Simulation summary

cubic CrMnFeGe (space group F-43m)
functional: DFT-r2SCAN
mean Bader basin volume V_Bader of Cr: 11.2 Å³
mean Bader basin volume V_Bader of Mn: 11.4 Å³
mean Bader basin volume V_Bader of Fe: 12.3 Å³
mean Bader basin volume V_Bader of Ge: 15.7 Å³

rhombohedral Tl4CePu3S8 (space group R-3m)
functional: r²SCAN+rVV10
me*: 6.30 m0

LiCo(SO4)F (space group P-1)
functional: r²SCAN+U
pressure derivative of the band gap: -15.3 meV/GPa
calculated band gap volume deformation potential: 0.98 eV
calculated V(∂Eg^dir/∂V): 0.89 eV
slope of ln(magnetic moment) vs. ln(volume): 0.01
bulk modulus: 64.0 GPa

Na2AgAsS4 (space group I-4)
functional: r²SCAN+rVV10
As–S nearest-neighbor distance: 2.18 angstrom
Ag–S nearest-neighbor distance: 2.56 angstrom
Na–S nearest-neighbor distance: 2.76 angstrom

Sc4CoNi2Rh (space group R-3m)
functional: DFT-r2SCAN
calculated band-gap energy: 0.00 eV

tetragonal Y4ScSe5 (space group I4/m)
functional: DFT-r2SCAN
unscreened plasma energy of the conduction electrons: 5.67 eV
minimum Drude plasma frequency over polarization directions: 5.58 eV
first (lowest) plasmon energy: 2.72 eV
width of the transparency window above the plasmon: 0.00 eV
negative of the ratio of the real to the imaginary part of the permittivity at 633 nm: 2.0
αs (opaque sample): 31 %

tetragonal ordered V2W2.5Mo0.5 (space group P4/mmm)
functional: DFT-r2SCAN
ħω_p: 6.86 eV
Fermi-surface rms average of vF: 6.83 ×10⁵ m/s
ρ·λ: 7.98 ×10⁻¹⁶ Ω m²
smallest intraband plasma frequency: 6.27 eV
maximum Drude plasma frequency: 7.13 eV
ρ0λ along the best axis: 7.26 ×10⁻¹⁶ Ω m²

hexagonal CeMgAg (space group P-62m)
functional: DFT-r2SCAN
modulus of rigidity (G): 17.0 GPa
Young's modulus: 45.9 GPa
Poisson coefficient: 0.35
D_calc: 5.89 g/cc
bulk modulus: 49.6 GPa
universal anisotropy index A^U: 1.2

triclinic Rb2Al2V2O9 (space group P-1)
functional: DFT-r2SCAN
electron effective mass in a direction tilted 2 degrees from the a axis: 2.8 m0
electron effective mass along a direction 20° from the reciprocal axis c*: 36 m0

tetragonal La2Sc2Bi2P (space group I4/mmm)
functional: r²SCAN+rVV10
remark: metallic, and in good metals electrons carry most of the heat
Pugh's ratio B/G: 1.85
compressional wave velocity: 4.03 km s⁻¹
transverse acoustic velocity: 2.26 km s⁻¹
average acoustic velocity: 2.52 km s⁻¹
TD: 245 K
lower limit of lattice thermal conductivity: 0.51 W/m-K

La2MnPd3Sb4 (space group P-4m2)
functional: DFT-r2SCAN
calculated band-gap energy: 0.00 eV

NiF3 (space group R-3)
functional: r²SCAN+U shifted to the HSE06 gap
calculated absorption onset energy minus bandgap: 0.33 eV
photon energy at which the direct absorption coefficient reaches 10 μm⁻¹: 2.82 eV
direct optical absorption coefficient α at λ = 589 nm: 0.00 per μm
ideal solar cell efficiency η (thickness L = 0.5 μm, direct absorption): 6.4 %

RbKFe2Cl8 (space group C2/m)
functional: r²SCAN+U+rVV10
magnitude of the K quadrupole coupling constant: 2.58 MHz
highest K NQR frequency: 1.32 MHz
zz component of the Fe electric-field-gradient tensor in its principal axis system: -1.85 ×10²¹ V/m²
iron electric field gradient (EFG) asymmetry parameter: 0.60

orthorhombic NaZnCo2F8 (space group Cmmm)
functional: r²SCAN+U
TN: 15 K
magnetic transition temperature from mean-field theory (MFT): 167 K
Weiss temperature θW: 149 K

monoclinic Ba2PbUS6 (space group C2/m)
functional: r²SCAN+rVV10
hole effective mass at 7° from the a* axis: 0.70 m0
mh at 7° to [001]: 1.6 m0
b-axis hole effective mass: 1.8 m0

rhombohedral LaMg8Sb6 (space group R-3)
functional: r²SCAN+rVV10
DOS at EF: 0.18 per eV per atom

CaPt8P2 (space group C2/m)
functional: DFT-r2SCAN
lightness (L*): 79
a* coordinate in CIELAB color space: 1
CIELAB b*: 3
C*ab: 3

C10H12Cl6FeO8Ru2 (space group P21/c)
functional: r²SCAN+U+rVV10
saturation magnetic polarisation Js: 0.088 T

cubic Rb3TaTe4 (space group I-43m)
functional: r²SCAN+rVV10 shifted to the HSE06 gap
RI (long-wavelength limit): 2.32
electronic part of the relative permittivity (εel): 5.39
refractive index at 589 nm: 2.85
photon energy at which the direct absorption coefficient reaches 1 μm⁻¹: 2.02 eV
calculated absorption onset energy minus bandgap: 0.00 eV
photon energy at which the direct absorption coefficient reaches 10 μm⁻¹: 2.43 eV

orthorhombic Ti4MoNi3 (space group Pmmm)
functional: DFT-r2SCAN
magnetic moment: 0.00 Bohr magnetons per atom

Fr5HI4 (space group I4)
functional: r²SCAN+rVV10
calculated band-gap energy: 3.10 eV

orthorhombic MnIn2Cl4 (space group Pbam)
functional: r²SCAN+SOC
MAE per unit volume: 0.059 MJ/m³
magnetic anisotropy energy (MAE): 0.068 meV per magnetic atom

monoclinic Pd2Pt3Zn2 (space group C2/m)
functional: DFT-r2SCAN
Pd 4d partial density of states at the Fermi level per eV per Pd atom: 0.41
Pt 5d partial density of states at the Fermi level per eV per Pt atom: 0.67
Zn 3d partial density of states at the Fermi level per eV per Zn atom: 0.009

monoclinic CsMgScSe3 (space group P21/m)
functional: r²SCAN+rVV10
electron DOS mass mde: 1.8 m0
effective density of states in the conduction band at 300 K: 6.2e+19 per cm³
spacing of the two lowest CBs: 0.26 eV
effective mass of holes: 1.1 m0
mh* (DOS): 1.2 m0
VB effective density of states at 300 K: 3.3e+19 per cm³